First-principles data

According to GGA-PBEsol, Cu2O (Pn-3m) (-1.5% biaxial strain in the (001) plane) has a crystallographic density Dx of 6.295 g/cm^3, an average nearest-neighbour interatomic distance of 1.831 angstrom, a shortest O–neighbor distance in the first coordination shell of 1.831 angstrom, a maximum first-shell bond length around oxygen of 1.831 angstrom and a strain perpendicular to the (001) plane of 2.652 %. Experiment gives unstrained Cu2O (Pn-3m) a density of 6.1 g/cm³.